HSE06+BSE gives Zr₂N₂O in I4/mmm an Eb (lowest direct exciton) of 0.292 eV, a first bright exciton energy EX of 2.759 eV and a n(589 nm) with excitonic effects of 2.564.

GGA-PBEsol predicts that MgLi₅ in P6̄2m has an average volume per atom of 20.1 Å³ per atom.

GW (G₀W₀@HSE06) gives Ga₂AlP₂Sb in Cm (cell parameters taken from Ga₂AlP₂As) a computed band-gap energy of 1.52 eV.

r²SCAN gives CsRbAg₂Se₂ in P4mm (cell parameters taken from CsRbNa₂Se₂) (remark: without LO-TO splitting) a highest-frequency Γ mode without LO–TO splitting of 114 cm^-1.

PET-OMAD-S (machine-learned potential) gives HfRu₂TiO₈ in Cmmm (remark: doubtful: a reported test of magnetic order or of stability may not show what is said of it) a wavenumber of the lowest-lying optical phonon at the Brillouin zone centre (negative if imaginary) of 99.71 cm^-1.

HLE17 predicts that BCT-zinc monoxide (+2.4% [001] uniaxial strain) has a computed min. direct gap of 2.487 eV. Experimentally, unstrained ZnO (P63mc) has a band gap of 3.4 eV (0 K).

r²SCAN+D3(BJ) gives CsHO in Cmc2₁ ((001) plane strained biaxially by -3%) a wavenumber of the lowest-lying optical phonon at the Brillouin zone centre (negative if imaginary) of 64.23 cm^-1, a mean clamped-ion dielectric constant of 2.858 and a long-wavelength refractive index n∞ averaged over polarisation directions of 1.690.

GGA-PBEsol predicts that HfRuCoAl in F-43m has a lattice parameter a of 6.087 Å, a ρ of 10.76 g/cc and a ⟨dNN⟩ of 2.636 Å.

GGA-PBEsol gives zinc monosulfide (ZnS) in P3m1 a wavenumber of the lowest-lying optical phonon at the Brillouin zone centre (negative if imaginary) of 27.40 cm^-1, a mean clamped-ion dielectric constant of 6.083, a long-wavelength refractive index n∞ averaged over polarisation directions of 2.466 and a ne − no of 0.004. Measurements on ZnS (phase not stated) find an electronic permittivity of 5.13 (square of refractive index) and a refractive index of 2.36 (optical region). Measurements on ZnS (wurtzite, P63mc) find a size of the birefringence of 0.004 (single crystal, at 1400 nm).

r²SCAN+rVV10 gives Cu₂CrS₄ in P4̄2m (remark: without LO-TO splitting) a highest-frequency Γ mode without LO–TO splitting of 481 cm^-1.

DFT-LDA gives Ga2TeSe in P-6m2 an average volume per atom of 25.9 Å³ per atom.

GGA-PBEsol predicts that LiMgTlO3 in Imm2 has a heat of formation of -1.69 eV atom⁻¹.